DFT results

Within r²SCAN, NbNiSn [F-43m, No. 216] is found to have a mean density of states in a window of roughly ±0.2 eV centred on E_F of 1.153 states/eV per atom and a Fermi-surface average of v_F of 2.393 10⁵ m/s.
Within GGA-PBEsol, Ti2TaAl3 (010) [Cmmm, No. 65] (17.8 Å film) is found to have a mean density of states in a window of roughly ±0.2 eV centred on E_F of 0.732 states/eV per atom.
Within HSE, Sr2Ga3 (001) [Cmcm, No. 63] (8.6 Å film) is found to have a mean density of states in a window of roughly ±0.2 eV centred on E_F of 0.525 states/eV per atom.
CoCrAs2 [Pmn2_1, No. 31] was studied in HISS, where its mean density of states in a window of roughly ±0.2 eV centred on E_F equals 0.294 states/eV per atom, its spin polarisation near the Fermi level equals 25.96 % and its largest local magnetic moment (spin contribution) equals 2.960 Bohr magnetons.
AgCu2Al (001) [Pmmn, No. 59] (14.0 Å film) was studied in HSE, where its mean density of states in a window of roughly ±0.2 eV centred on E_F equals 0.224 states/eV per atom.
Within optPBE-vdW, the (110) surface of TaNb2Al [P4/mmm] (4.8 Å film) is found to have a mean density of states in a window of roughly ±0.2 eV centred on E_F of 1.315 states/eV per atom.
The (110) surface of InNiSb [F-43m] (10.9 Å film) was studied in optB86b-vdW, where its mean density of states in a window of roughly ±0.2 eV centred on E_F equals 0.426 states/eV per atom.
Within r²SCAN+SOC, the (11-20) surface of Bi2AsS [R-3m] (4.0 Å film) is found to have a mean density of states in a window of roughly ±0.2 eV centred on E_F of 0.452 states/eV per atom.
PtHg (110) [P4/mmm, No. 123] (12.6 Å film) was studied in r²SCAN (remark: doubtful), where its mean density of states in a window of roughly ±0.2 eV centred on E_F equals 0.337 states/eV per atom.
Ir2Pd3 (10-11) [R-3m, No. 166] (4.7 Å film) was studied in r²SCAN, where its mean density of states in a window of roughly ±0.2 eV centred on E_F equals 1.243 states/eV per atom.
Within r²SCAN, Hf2Se3 (010) [C2/c, No. 15] (5.6 Å film) (remark: doubtful) is found to have a mean density of states in a window of roughly ±0.2 eV centred on E_F of 0.619 states/eV per atom.
Mn2Co3Al [Cmmm, No. 65] was studied in GGA-PBEsol, where its mean density of states in a window of roughly ±0.2 eV centred on E_F equals 0.432 states/eV per atom, its spin polarisation near the Fermi level equals 90.08 %, its shear modulus (VRH average) equals 118.6 GPa, its Hill-averaged Young's modulus equals 301.7 GPa, its largest local magnetic moment (spin contribution) equals 2.625 Bohr magnetons and its Hill-averaged Poisson ratio equals 0.272.
TiTa4W5 (101) [P4/mmm, No. 123] (9.4 Å film) was studied in SG4, where its mean density of states in a window of roughly ±0.2 eV centred on E_F equals 0.860 states/eV per atom.
MnFe2CoNi2 (110) [P4mm, No. 99] (5.2 Å film) was studied in HSEsol, where its mean density of states in a window of roughly ±0.2 eV centred on E_F equals 0.264 states/eV per atom and its largest local magnetic moment (spin contribution) equals 4.171 Bohr magnetons.
A (100)-oriented slab of Cu8Al (about 8 Å thick ({110} on the underlying cubic axes), with Ni for the outermost Cu) was studied in r²SCAN (remark: doubtful), where its mean density of states in a window of roughly ±0.2 eV centred on E_F equals 0.717 states/eV per atom.
Within LDA, hcp Au (11-20) [P6_3/mmc, No. 194] (5.7 Å film) (remark: doubtful) is found to have a mean density of states in a window of roughly ±0.2 eV centred on E_F of 0.480 states/eV per atom.
Within GGA-PBEsol, CrMnAl2 (110) [P4mm, No. 99] (10.2 Å film) is found to have a mean density of states in a window of roughly ±0.2 eV centred on E_F of 0.672 states/eV per atom.
Y3PdAg2 (11-20) [P-3m1, No. 164] (5.0 Å film) was studied in r²SCAN (remark: doubtful), where its mean density of states in a window of roughly ±0.2 eV centred on E_F equals 0.984 states/eV per atom.
Within LDA, Ca2CuO3 (100) [Immm, No. 71] (8.1 Å film) is found to have a mean density of states in a window of roughly ±0.2 eV centred on E_F of 0.230 states/eV per atom.
The (10-10) surface of PdZn5 [P-62m] (8.2 Å film) was studied in GGA-PBEsol, where its mean density of states in a window of roughly ±0.2 eV centred on E_F equals 0.239 states/eV per atom.
Within LDA, the (11-20) surface of HfZr2N [R-3m] (8.0 Å film) is found to have a mean density of states in a window of roughly ±0.2 eV centred on E_F of 1.154 states/eV per atom.
Within r²SCAN+rVV10, BaIrNiAs2 (100) [I-4m2, No. 119] (10.0 Å film) is found to have a mean density of states in a window of roughly ±0.2 eV centred on E_F of 0.616 states/eV per atom.
Au2Sn3 [R-3c, No. 167] was studied in r²SCAN, where its mean density of states in a window of roughly ±0.2 eV centred on E_F equals 0.410 states/eV per atom.
A 2D sheet of ZrTe2 [R-3m, No. 166] (4 layers) was studied in HSE06+D3(BJ), where its mean density of states in a window of roughly ±0.2 eV centred on E_F equals 0.147 states/eV per atom.